Simulation summary

GaAl2As3 [Cmc21, orthorhombic], (110) facet, 12.0 Å film by PBEsol+D3(BJ) -> ionization energy 5.2 eV
Rb2KOCl [Cmcm, orthorhombic], (110) facet, 11.8 Å film by optPBE-vdW -> ionization energy 2.4 eV
Sn2Se3 [Pnma], (001) surface, 14.3 Å film by r2SCAN+rVV10 -> ionization energy 5.4 eV
Ba2CuP2O8 [C2/m, monoclinic], (001) facet, 6.6 Å film by HISS (remark: not the ground state) -> ionization energy 7.4 eV
YBiO3 [R-3, rhombohedral], (0001) facet, 9.8 Å film by MS0 -> ionization energy 6.3 eV
HfTiSnS6 [Cm, monoclinic], 2D sheet, 3 layers by LDA (remark: doubtful) -> ionization energy 6.6 eV
CsAu2F7 [C2/c, monoclinic], (001) facet, 6.3 Å film by r2SCAN -> ionization energy 8.2 eV
Yb2OS2 [P21/c, monoclinic], (010) facet, 10.0 Å film by GAM (remark: 4f levels left out) -> ionization energy 5.8 eV
InGaF6 [R-3, rhombohedral], (11-20) facet, 12.9 Å film by PBEsol -> ionization energy 9.7 eV
CuBiSF2 [Cmcm, orthorhombic], (110) facet, 11.0 Å film by r2SCAN+SOC -> ionization energy 5.8 eV
In3SbS6 [P21/m, monoclinic], (010) facet, 5.8 Å film by rMS-RPBEl -> ionization energy 5.6 eV
Mo3S2Se3Te [Cm, monoclinic], 2D sheet, 1 layer by r2SCAN+D3(BJ)-ATM+SOC (remark: doubtful) -> ionization energy 5.1 eV